DFT results

dissociation of adsorbed SiCl2(CH3)2 into adsorbed SiCl(CH3)2 and Cl on W(110) / rev-vdW-DF2 / Si-Cl distance in the transition state (breaking bond): 2.33 Å / magnitude of the transition state's imaginary frequency (rigid slab): 157 cm-1 / net Bader charge on the adsorbate in the transition state: -0.29 e / zero-point correction to the forward barrier: -0.03 eV
*SiCl2CH2CHCH2 → *SiClCH2CHCH2 + *Cl on the Co/Si-terminated CoSi(100) facet / rev-vdW-DF2 / Si-Cl distance in the transition state (breaking bond): 2.74 Å / magnitude of the transition state's imaginary frequency (rigid slab): 91 cm-1 / net Bader charge on the adsorbate in the transition state: -0.37 e / zero-point correction to the forward barrier: -0.01 eV